First-principles data

Ca substituting for Si in 4H-SiC (P63mc, #186) (4H polytype, charge 0, spin 1, on the quasi-cubic site of Si, about Cs symmetry, nucleus: Si with 4 C at 1.85 to 1.88 Å, 1.85 Å from the atom with the most spin, mean of 2 alike) was studied in HSE06 hybrid DFT (remark: the isotropic part lacks core polarization), where its smallest-magnitude principal value of the ²⁹Si hyperfine tensor equals 13.5 MHz, its ²⁹Si A-tensor principal component of second-largest magnitude equals 14.0 MHz and its ²⁹Si HF tensor principal value A_ii (largest in magnitude) equals 14.1 MHz. Within r²SCAN with half a core hole, an O atom (neighbours In at 2.04 Å (which has 5 O), In at 2.07 Å (5 O), In at 2.10 Å (5 O)) in amorphous In-Ga-Zn oxide (In:Ga:Zn = 10:1:1) (defect-free, quenched sample 4, 1 eV broadening, energy scale calibrated to ZnO's measured peak) (remark: not checked against measurements; a learned potential made the glass) is found to have an O K-edge σ_abs at peak 1 of 4 of 0.88 Mb, an oxygen K-edge photoabsorption cross section at peak 2 of 4 of 0.99 Mb, a peak absorption cross section σ_peak at the oxygen K edge (3rd peak out of 4) of 0.42 Mb and an O K-edge absorption cross section at the 4th of 4 peaks of 0.42 Mb. Zn2SnO4 (P4122) with Ce on 3.12% of the Zn sites (7.7×10²⁰ cm⁻³) (periodic array of neutral dopants, site beside 4 O, at the undoped r2SCAN lattice, no spin-orbit coupling) was studied in TASK on r²SCAN geometries (remark: the same calculation in HSE06 missed its lab check; the relaxation didn't fully converge), where its theoretical change in E_g on adding as many electrons to the undoped host in jellium equals -0.028 eV, its increase in the optical gap ΔE_g,opt (undoped host, equal electron density in jellium) equals 0.858 eV, its m*_opt (undoped host + jellium, same electron concentration) equals 0.414 m_0 and its Drude plasma frequency of the pristine host with the same electron concentration and a uniform compensating background equals 1.60 eV. Within r2SCAN meta-GGA, an O atom (bonded to 1 In and 3 Zn; 3.98 Å from the defect) at interstitial H (charge +1; as a hydroxyl; nearest metals Zn at 2.4 Å, Zn at 2.4 Å, Zn at 2.5 Å, Zn at 2.6 Å and Zn at 2.7 Å) in non-crystalline In-Zn oxide of metal composition In:Zn = 1:5 (remark: such values missed their lab check; a learned potential made the glass; includes a lasting rearrangement of the glass) is found to have a C_Q(¹⁷O) of -2.97 MHz and an electric field gradient asymmetry parameter of 0.34. Within LAK on r²SCAN geometries, a Ga atom (bonded to 5 O; 3.90 Å from the defect) at an O vacancy with one H 2.6 Å away (charge -1; as H on metal; the missing O was bonded to 4 Ga; the metals nearest to the vacant site are Ga at 1.5 Å, Ga at 1.8 Å, Ga at 2.3 Å, Ga at 2.3 Å and Ga at 3.3 Å) in amorphous-phase Ga2O3 (remark: such values missed their lab check; a learned potential made the glass; metals trap two of the electrons) is found to have a ⁷¹Ga quadrupolar coupling constant C_Q of 17.5 MHz. A gain peak (mostly the bend of CH bonded to two C and Hf) in the infrared difference spectrum (after less before, reacting groups only, field normal to the surface, 20 cm-1 line width) of the step O-H* + Hf(MeCp)2Me(OMe) → O-Hf(MeCp)2Me* + MeOH on SiO2(101) (α-cristobalite, 4.9 single silanols/nm²) (1.6 nm² cell) was studied in r²SCAN+rVV10 (remark: not checked against measurements; the product may have lower forms), where its integrated absorption intensity A gained per cell, as for one IR line of equal height equals 3.2 km/mol. Within r2SCAN meta-GGA, t-Hf0.5Zr0.5O2 (P42/nmc) with 1.56% C on the anion sites and 1.56% compensating O vacancies (per O site) (stress-free, one quasi-random Hf16Zr16CO62 cell) (remark: the same calculation in r2SCAN+rVV10 missed its lab check; the tetragonal cell is distorted, and is tetragonal only on average; the cell is held, and may deform if free) is found to have an orientationally averaged static dielectric constant, clamped cell of 64.5, a smallest principal component of the clamped static dielectric tensor of 19.3, an intermediate principal component of the static permittivity tensor (clamped) of 52.6 and a largest principal static dielectric constant at fixed strain of 121.6. Within r²SCAN-D4//ωB97X-D3(BJ), the gas-phase ion-pair formation e⁻ + ScCl2(OtBu) → ScCl(OtBu)⁺ + Cl⁻ + e⁻ (remark: not checked against measurements) is found to have a thermodynamic threshold energy at 0 K of 7.78 eV. Within r2SCAN meta-GGA, an interstitial Ta atom in organosilicate glass (SiCOH) with 25% CH2 bridges (charge +2, mean over cells' lowest sites) (remark: the glass is a bond-switching model) is found to have a Bader charge on the Ta atom of 2.20 e and a total spin magnetic moment of 1 μB. AlMe2(OiPr) adsorbed on GaN(0001), with NH2 on three in four of the top Ga atoms and NH3 on the rest (coverage 0.95 per nm², intact) was studied in HSE06-D3//r²SCAN+rVV10 (remark: not checked against measurements; the slab has an unscreened polarization field; counts from the monomer, though the vapour can be largely dimers), where its adsorption energy (negative if bound) equals -1.60 eV. Within DD-PBE0 on HSE06 geometries, Al substituting for Sn next to F substituting for O in rutile SnO2 (P42/mnm, #136) (charge +1, spin 1/2, about Cs symmetry, nucleus: Al with 5 O at 1.85 to 2.04 Å, part of the defect, 2.04 Å from the atom with the most spin) is found to have a ²⁷Al nuclear quadrupole coupling constant (NQCC) of 8.03 MHz and a net unpaired spin inside the atomic Voronoi polyhedron of -0.009 electrons. a Si vacancy near the Si3N4/Si(001) interface (3.8 Å into the Si from interface 1, at a site bonded to 4 Si) was studied in HSE06 hybrid DFT (remark: one site in one model; the defect moves or rebonds away from this site; includes a wider rearrangement of the stack; its rebonding leaves an atom further out short of a bond; not converged with the cell's size; this method missed its lab check), where its thermodynamic charge-state transition energy (-1/-2) from the top of the silicon valence band equals 0.98 eV, its distance of the (-1/-2) trap level below E_C of Si equals 0.15 eV, its ε(-1/-2) − E_VBM, a-Si3N4 equals 2.51 eV and its separation between the amorphous Si3N4 conduction-band edge and the -1/-2 trap level, E_C − E_t equals 1.93 eV. the reaction Al(N(CH3)2)Cl2* → AlCl2* + N(CH3)2* on Al-terminated Ni2Al3(10-11) was studied in rev-vdW-DF2, where its transition-state Al–N bond length for the bond being broken equals 3.34 angstrom, its imaginary frequency of the transition state (magnitude, rigid slab) equals 93 cm-1, its net charge on the adsorbate at the saddle point (Bader partitioning) equals -1.56 e and its zero-point vibrational energy correction to the forward reaction barrier equals -0.07 eV. Au migration by the vacancy mechanism in RhAl (Pm-3m) (on Al's site, paired with a vacancy of Al) was studied in PBEsol on r²SCAN geometries (remark: not checked against measurements; activation energies built on it missed their lab check), where its activation energy for migration in three dimensions equals 2.70 eV and its energy of the highest solute–vacancy exchange transition state above the lowest-energy solute–vacancy pair equals 2.70 eV. An O atom (bonded to 2 Ga and 1 Zn; 2.81 Å from the defect) at interstitial H (charge -1; as H on metal; nearest metals Ga at 1.6 Å, Zn at 2.3 Å, Zn at 2.4 Å, Ga at 2.7 Å and Zn at 3.1 Å) in amorphous mixed oxide of indium, gallium and zinc in the atomic proportions 1:3:2 was studied in r2SCAN meta-GGA (remark: not checked against measurements; a learned potential made the glass; usually not the lowest form at this charge; without the cell's charged background, about 0.2 eV higher per unit of positive charge; with the core hole its sign may differ), where its initial-state O 1s core-level binding energy shift relative to the O average in the defect-free film equals -0.11 eV and its ΔE_B(O 1s, initial state) with respect to the same site in the defect-free cell equals -0.24 eV. Within DD-r²SCAN, Ni on Ga's site in zinc-blende GaAs (F-43m) (in its lowest form at each charge) is found to have a ΔV_rel (q = -1, E_F = E_V) of -4.7 Å3, a relaxation volume of the defect with charge -1, electron chemical potential at the CBM of -22.8 Å3, a sensitivity of the defect formation energy to biaxial tensile strain in the (001) plane, charge state -1, electron chemical potential at the VBM of 25 meV/%, a rate of change of the formation energy with uniaxial-stress tensile strain along [110], q = -1, Fermi energy at the valence band edge, lowest value over orientations of -3 meV/% and a max. dE_f/dε over orientations (uniaxial stress ∥ [110], tensile ε > 0, q = -1, E_F = E_VBM) of 27 meV/%.